Crystal & Space group & Case & Theory & Strain energy [meV per atom] & Mean in-plane stress σ$_{∥}$ (positive = tensile) [GPa] \\
\hline
rutile TiO2 & P42/mnm & -3% biaxial strain in the (100) plane & DFT-r2SCAN & 19.89 & -10.26 \\